Compound; Theory; Remark; Adatom–surface-atom exchange energy [eV]
a single W adatom on one layer of pseudomorphic Ag on W(110); r2SCAN+rVV10; "the clean slab's structure differs between functionals; the added element's arrangement is assumed"; -4.046